RPBE//rev-vdW-DF2 gives CH$_3$CH$_2$OH(ads) → CH$_3$CHOH(ads) + H(ads) on Ir(111) at a Cl precoverage of 7.8 nm⁻² (surface cell area 1.03 nm²) (remark: not checked against measurements; the layer rearranges into a higher form than its reference, and a lower one may exist; the search may have missed a lower arrangement of the layer) a reaction energy (each species adsorbed separately) of 1.25 eV.
optB88-vdW//rev-vdW-DF2 gives the reaction Ni(acac)2* → Ni(CH3C(O)CHC(CH2)O)(acac)* + H* on Al-terminated NiAl(100) (acac: acetylacetonate) (remark: this method puts whole depositions too far uphill) a reaction energy (each species adsorbed separately) of -0.58 eV.
rev-vdW-DF2 gives the conversion of adsorbed Co(CH$_2$CHCH$_2$)(CO)$_3$ and adsorbed hydrogen into adsorbed Co(CO)$_3$ and adsorbed CH$_3$CHCH$_2$ on Co(0001) (remark: this method puts whole depositions too far uphill; a ligand is bound by another atom than usual) a reaction energy (each species adsorbed separately) of -0.21 eV.
RPBE//r²SCAN+rVV10 predicts that the etch step *Al + *NH2 + HCl(g) → *Al-Cl + NH3(g) (HCl turning NH2 into NH3; once the site has reacted with 1 HCl) on AlN(10-10), with one OH on each top Al and one H on each top N (0.93 nm² cell) (remark: not checked against measurements; other bonds change too; the surface is metastable, as it has a lower form) has a reaction energy (from the separated reactants to the separated products, at the best site found) of -0.18 eV.
r²SCAN+rVV10//rev-vdW-DF2 gives the reaction Al(N(CH3)2)3Br* → Al(N(CH3)2)2Br* + N(CH3)2* on Al-terminated D023-ZrAl3(110) (remark: this method puts whole depositions too far uphill) a reaction energy (each species adsorbed separately) of -1.32 eV.
RPBE//rev-vdW-DF2 gives hydrogen transfer to the surface (SiH$_3$CH$_3$* → SiH$_2$CH$_3$* + H*) on Si-terminated NbSi$_2$(10-12) with an initial Si adatom density of 13.7 nm⁻² (surface cell area 1.53 nm²) (remark: not checked against measurements; the layer has a lower arrangement that the search missed) a reaction energy (each species adsorbed separately) of -0.90 eV.
rev-vdW-DF2 gives the reaction HfCp(NH)Cl2* → HfCpNCl2* + H* on Hf/N-terminated HfN(100) (remark: this method puts whole depositions too far uphill) a reaction energy (each species adsorbed separately) of 0.49 eV.
rev-vdW-DF2//r²SCAN+rVV10 gives the reaction O-H* + O-Ti(C5Me5)(OMe)2* → (O)2Ti(C5Me5)(OMe)* + MeOH (later ligand exchange; following O-H* + Ti(C5Me5)(OMe)3 → O-Ti(C5Me5)(OMe)2* + MeOH; the grafted Ti is bonded to one O of the surface) on anatase TiO$_2$(001) with a terminal hydroxyl coverage of 4.7 OH/nm² (1.28 nm² surface cell) (remark: not checked against measurements) a reaction energy (to the separated products) of 0.55 eV, a reaction energy (to the separated products, at the best site found) of 0.34 eV, a reaction energy (to the adsorbed products, before desorption) of 0.11 eV and a desorption energy of the gaseous product of 0.44 eV.
r²SCAN+rVV10//rev-vdW-DF2 predicts that the reaction Rh(acac)(cod)* + O* → Rh(cyclo[CH2CH2CHCHCH2CHCHCH])(acac)* + OH* on Rh(100) (acac: acetylacetonate, cod: 1,5-cyclooctadiene) (remark: this method puts whole depositions too far uphill) has a reaction energy (each species adsorbed separately) of -0.35 eV.
rev-vdW-DF2//r²SCAN+rVV10 gives the etch step H(g) → H (on the site's neighbour Si), with the surface's Si-Si parted (the first reaction of H• near the Ge-Si back bond of (*Ge)(*Si)(*SiH)GeH) on Si$_{0.5}$Ge$_{0.5}$(100)-2×1 with one H saturating the dangling bond of each dimer atom (near the site: one Si that starts bonded to Si at 2.34, Si at 2.36, Si at 2.39 and Ge at 2.40 Å, 1.22 nm² cell) (remark: not checked against measurements; one random arrangement of the alloy) a reaction energy (from the separated reactants to the product) of -1.09 eV.
r²SCAN+rVV10//rev-vdW-DF2 predicts that the reaction SiHCl$_3$* → SiHCl$_2$* + Cl* on Si-terminated CoSi$_2$(111) precovered with 3.4 (EtCp) per nm² (surface cell area 1.49 nm²) (remark: not checked against measurements; the layer rearranges into a lower form than its reference; the layer has a lower arrangement that the search missed) has a reaction energy (each species adsorbed separately) of -0.22 eV.
optB88-vdW//rev-vdW-DF2 predicts that the reaction Ti(CH3CH(CH3)O)4* → Ti(CH3CH(CH3)O)3(CH3C(CH3)O)* + H* on Si-terminated C54-TiSi2(111) (remark: this method puts whole depositions too far uphill) has a reaction energy (each species adsorbed separately) of 0.69 eV.
PBE0-D3(BJ) on r²SCAN+rVV10 geometries predicts that the reaction W-O + HBr → W-Br + H-O of one molecule with one W-O bond in WO$_3$ in the amorphous state (mean of representative bonds, n = 2) (remark: the same calculation in r2SCAN+rVV10 missed its lab check on reaction energies; a learned potential made the glass; its cells are open ones, with large voids; the search is unsure in glasses with a metal; many such bonds gave no path; at some sites the attacked bond doesn't fully break) has a reaction energy (from the free gas and the empty glass, negative if favourable) of -0.17 eV.
RPBE//r²SCAN+rVV10 gives the reaction O-H* + O-TiCl3* → (O)2TiCl2* + HCl (later ligand exchange; following O-H* + TiCl4 → O-TiCl3* + HCl; the grafted Ti is bonded to one O and two OH of the surface) on hydroxylated α-Al$_2$O$_3$(0001) with 15.3 bridging OH/nm² (1.37 nm² surface cell) (remark: not checked against measurements) a reaction energy (to the separated products, at the best site found) of 0.50 eV.
RPBE//rev-vdW-DF2 gives the reaction SiF2CH3* → SiFCH3* + F* on Ni/Si-terminated NiSi(010) (axes b < a < c) (remark: not checked against measurements) a reaction energy (each species adsorbed separately) of -0.31 eV.
rev-vdW-DF2//r²SCAN+rVV10 predicts that the etch step (*Si)2CH2 → the surface without it + CH2(g) (CH2 leaving; once the site has reacted with 1 H2) on 4H-SiC(000-1) slab whose top C atoms each carry one H (0.98 nm² surface cell) (remark: r2SCAN+rVV10 missed its lab check on desorption; on the hexagonally stacked one of this polytype's two terraces) has a reaction energy (to the separated products) of 4.55 eV.
r²SCAN+rVV10//rev-vdW-DF2 predicts that the reaction MoN(PF3)3* → MoN(PF3)2* + PF3* on Mo/N-terminated β-Mo2N(001) (remark: this method puts whole depositions too far uphill; the program warned about an electronic state) has a reaction energy (each species adsorbed separately) of -0.10 eV.
optB88-vdW//rev-vdW-DF2 gives the reaction Ta((CH3)3CN)(N(CH3)2)* → Ta(N(CH3)2)* + (CH3)3CN* on Al-terminated Al3Ta(110) precovered with 17.2 Al per nm² (surface cell area 1.4 nm²) (remark: this method puts whole depositions too far uphill; the surface itself rearranges; an adsorbed state may be short-lived) a reaction energy (each species adsorbed separately) of -0.35 eV.
optB88-vdW//rev-vdW-DF2 predicts that the reaction CH3C(CH2)CH3* → CH3C(CH)CH3* + H* on Mo/Si-terminated tetragonal MoSi2(110) (remark: not checked against measurements) has a reaction energy (each species adsorbed separately) of 0.18 eV.
RPBE//r²SCAN+rVV10 gives the reaction SiH2* → SiH* + H* (decomposition of an adsorbed fragment; the group's H moves to a surface Ge atom that is bonded to its site) bridging neighbouring atoms of two dimers in one row (Ge and Ge) on otherwise bare Ge(001)-(2×1) strained −3.0% in plane (2.41 nm² surface cell) (remark: not checked against measurements) a reaction energy (to the product, at the best site found) of 0.01 eV.
r²SCAN+rVV10//rev-vdW-DF2 predicts that the reaction SiHI3* → SiI3* + H* on Si-terminated Mo5Si3(110) (remark: not checked against measurements) has a reaction energy (each species adsorbed separately) of -1.46 eV.
r²SCAN+rVV10 predicts that the etch step (*Si)2(*SiI)SiI + F(g) → (*Si)2SiIF + *SiI• (F• breaking the Si-Si dimer bond) on mono-I-terminated Si(100)-(2×1) (one I bonded to each dimer atom) (1.18 nm² surface cell) (remark: not checked against measurements; includes the strain of a crowded layer) has a reaction energy (from the separated reactants to the product) of -3.20 eV.
rev-vdW-DF2 predicts that the reaction cyclo[C(CH3)CH(Si)CHCHCH]* → (MeCp)* + Si* on Sc/Si-terminated ScSi(010) (axes c < a < b) (remark: not checked against measurements) has a reaction energy (each species adsorbed separately) of -1.51 eV.
HSE06-D3(BJ)//r²SCAN+rVV10 gives the reaction Sb (adatom) + Si (top layer) → Sb (top layer) + Si (adatom) (an adatom's exchange into the top layer) on clean Si(001)-(2×1) under +1.5% biaxial strain (2.44 nm² surface cell) (remark: not checked against measurements; a bare dimer is flat rather than buckled in some state; on this stretched face a flat dimer may be lower) a reaction energy of -0.13 eV.